formula; symmetry; method; result
PdAuSb; I4mm; r2SCAN; "5p-projected electron count per Sb site in the occupied bands 3.3; barycentre of the filled part of the Sb 5p band referenced to the Fermi energy -4.28 eV"
Ca2YSbO6; R3; r2SCAN; "2p-projected electron count per O site in the occupied bands 5.1; O 2p-band center vs. VBM (occupied states) -1.46 eV"
Rb2K4AuO; P1; r2SCAN; "2p-projected electron count per O site in the occupied bands 5.4; barycentre of the filled part of the O 2p band referenced to the Fermi energy -2.07 eV"
Sr2LaPt4Sn3; P-4m2; r2SCAN; "5d-projected electron count per La site in the occupied bands 2.3; barycentre of the filled part of the La 5d band referenced to the Fermi energy -2.91 eV; 4f-projected electron count per La site in the occupied bands 0.2; barycentre of the filled part of the La 4f band referenced to the Fermi energy -2.51 eV; 5d-projected electron count per Pt site in the occupied bands 9.1; barycentre of the filled part of the Pt 5d band referenced to the Fermi energy -3.35 eV"
orthorhombic Cs3PaSe4; Cmmm, no. 65; r2SCAN+rVV10; "5p-projected electron count per Cs site in the occupied bands 6.0; Cs 5p-band center vs. VBM (occupied states) -8.29 eV; 6d-projected electron count per Pa site in the occupied bands 2.7; 5f-projected electron count per Pa site in the occupied bands 1.7; Pa 5f-band center vs. VBM (occupied states) -0.97 eV; 4p-projected electron count per Se site in the occupied bands 4.7"
tetragonal Fe3Rh; P4/mmm, no. 123; r2SCAN; "3d-projected electron count per Fe site in the occupied bands 6.6; barycentre of the filled part of the Fe 3d band referenced to the Fermi energy -2.82 eV; 4d-projected electron count per Rh site in the occupied bands 8.4; barycentre of the filled part of the Rh 4d band referenced to the Fermi energy -3.24 eV"
triclinic C3H12NNaO8P2; P-1, no. 2; r2SCAN+rVV10; "2p-projected electron count per N site in the occupied bands 3.8; N 2p-band center vs. VBM (occupied states) -7.43 eV; 1s-projected electron count per H site in the occupied bands 0.5; H 1s-band center vs. VBM (occupied states) -6.40 eV"
monoclinic Ba4GdO12Tc3; C2/m, no. 12; r2SCAN; "5p-projected electron count per Ba site in the occupied bands 5.9; barycentre of the filled part of the Ba 5p band referenced to the Fermi energy -12.41 eV; 5d-projected electron count per Gd site in the occupied bands 1.3; barycentre of the filled part of the Gd 5d band referenced to the Fermi energy -4.02 eV; 4f-projected electron count per Gd site in the occupied bands 7.1; barycentre of the filled part of the Gd 4f band referenced to the Fermi energy -3.22 eV"
orthorhombic LiNa2Se4U; Fmmm, no. 69; r2SCAN; "6d-projected electron count per U site in the occupied bands 2.6; 5f-projected electron count per U site in the occupied bands 2.9; U 5f-band center vs. VBM (occupied states) -0.78 eV; 4p-projected electron count per Se site in the occupied bands 4.7; Se 4p-band center vs. VBM (occupied states) -1.67 eV"
monoclinic C16H12O3; P21, no. 4; r2SCAN+rVV10; "2p-projected electron count per C site in the occupied bands 2.7; C 2p-band center vs. VBM (occupied states) -4.86 eV; 1s-projected electron count per H site in the occupied bands 0.7; H 1s-band center vs. VBM (occupied states) -5.30 eV; 2p-projected electron count per O site in the occupied bands 4.4; O 2p-band center vs. VBM (occupied states) -3.49 eV"
orthorhombic AgAlGaZr; Pmmm, no. 47; r2SCAN; "4d-projected electron count per Zr site in the occupied bands 3.4; barycentre of the filled part of the Zr 4d band referenced to the Fermi energy -2.05 eV; 4d-projected electron count per Ag site in the occupied bands 9.7; barycentre of the filled part of the Ag 4d band referenced to the Fermi energy -5.33 eV; 4s-projected electron count per Ga site in the occupied bands 1.1; barycentre of the filled part of the Ga 4s band referenced to the Fermi energy -6.58 eV"
La3Ir4Zn7; C2/m; r2SCAN; "5d-projected electron count per La site in the occupied bands 2.5; barycentre of the filled part of the La 5d band referenced to the Fermi energy -2.90 eV; 4f-projected electron count per La site in the occupied bands 0.2; barycentre of the filled part of the La 4f band referenced to the Fermi energy -1.91 eV; 5d-projected electron count per Ir site in the occupied bands 8.4; barycentre of the filled part of the Ir 5d band referenced to the Fermi energy -2.45 eV"
monoclinic Ge13Pt4Y3; Cc, no. 9; r2SCAN; "4d-projected electron count per Y site in the occupied bands 2.1; barycentre of the filled part of the Y 4d band referenced to the Fermi energy -3.84 eV; 5d-projected electron count per Pt site in the occupied bands 8.9; barycentre of the filled part of the Pt 5d band referenced to the Fermi energy -4.69 eV; 4s-projected electron count per Ge site in the occupied bands 1.5; barycentre of the filled part of the Ge 4s band referenced to the Fermi energy -8.89 eV"
orthorhombic B4H4K2O9; Pbcn, no. 60; r2SCAN; "3p-projected electron count per K site in the occupied bands 6.0; K 3p-band center vs. VBM (occupied states) -10.99 eV; 1s-projected electron count per H site in the occupied bands 0.4; H 1s-band center vs. VBM (occupied states) -6.21 eV; 2p-projected electron count per B site in the occupied bands 1.1; B 2p-band center vs. VBM (occupied states) -4.78 eV"
rhombohedral Br6CsPTl2; R3m, no. 160; r2SCAN+rVV10; "4p-projected electron count per Br site in the occupied bands 5.3; Br 4p-band center vs. VBM (occupied states) -2.03 eV"
monoclinic AcH2NO5; P21, no. 4; r2SCAN+rVV10; "1s-projected electron count per H site in the occupied bands 0.3; H 1s-band center vs. VBM (occupied states) -4.70 eV; 2p-projected electron count per O site in the occupied bands 4.6; O 2p-band center vs. VBM (occupied states) -2.55 eV"
monoclinic CsLaO6Se2; C2/c, no. 15; r2SCAN; "5p-projected electron count per Cs site in the occupied bands 6.0; Cs 5p-band center vs. VBM (occupied states) -6.23 eV; 5d-projected electron count per La site in the occupied bands 1.1; La 5d-band center vs. VBM (occupied states) -3.04 eV; 4f-projected electron count per La site in the occupied bands 0.2; La 4f-band center vs. VBM (occupied states) -1.92 eV"
orthorhombic CCsI14Zr6; Cmce, no. 64; r2SCAN+rVV10; "5p-projected electron count per Cs site in the occupied bands 6.0; Cs 5p-band center vs. VBM (occupied states) -9.65 eV; 4d-projected electron count per Zr site in the occupied bands 3.0; Zr 4d-band center vs. VBM (occupied states) -3.20 eV; 2p-projected electron count per C site in the occupied bands 3.3; C 2p-band center vs. VBM (occupied states) -4.05 eV"
triclinic C20H18I2N2O6Pd; P-1, no. 2; r2SCAN+rVV10; "2p-projected electron count per N site in the occupied bands 2.9; N 2p-band center vs. VBM (occupied states) -5.34 eV; 1s-projected electron count per H site in the occupied bands 0.6; H 1s-band center vs. VBM (occupied states) -6.02 eV; 4d-projected electron count per Pd site in the occupied bands 8.9; Pd 4d-band center vs. VBM (occupied states) -2.65 eV"
Na2MnUN4; P2/m; r2SCAN; "2p-projected electron count per N site in the occupied bands 4.0; N 2p-band center vs. VBM (occupied states) -2.76 eV"
monoclinic NaSc5Te8; C2/m, no. 12; r2SCAN+rVV10; "3d-projected electron count per Sc site in the occupied bands 1.7; Sc 3d-band center vs. VBM (occupied states) -2.38 eV; 5s-projected electron count per Te site in the occupied bands 1.8; Te 5s-band center vs. VBM (occupied states) -10.87 eV; 5p-projected electron count per Te site in the occupied bands 4.7; Te 5p-band center vs. VBM (occupied states) -2.44 eV"
Hf3Zr3CoGa2; P-62m; r2SCAN; "4s-projected electron count per Ga site in the occupied bands 1.2; barycentre of the filled part of the Ga 4s band referenced to the Fermi energy -6.38 eV; 4p-projected electron count per Ga site in the occupied bands 2.5; barycentre of the filled part of the Ga 4p band referenced to the Fermi energy -2.04 eV"
monoclinic La8NiSn2; C2/m, no. 12; r2SCAN; "5s-projected electron count per Sn site in the occupied bands 1.3; barycentre of the filled part of the Sn 5s band referenced to the Fermi energy -7.25 eV; 5p-projected electron count per Sn site in the occupied bands 2.8; barycentre of the filled part of the Sn 5p band referenced to the Fermi energy -2.03 eV"
rhombohedral Ag2PdPt; R3m, no. 160; r2SCAN; "4d-projected electron count per Pd site in the occupied bands 9.4; barycentre of the filled part of the Pd 4d band referenced to the Fermi energy -2.19 eV; 5d-projected electron count per Pt site in the occupied bands 9.1; barycentre of the filled part of the Pt 5d band referenced to the Fermi energy -2.77 eV; 4d-projected electron count per Ag site in the occupied bands 9.9; barycentre of the filled part of the Ag 4d band referenced to the Fermi energy -4.45 eV"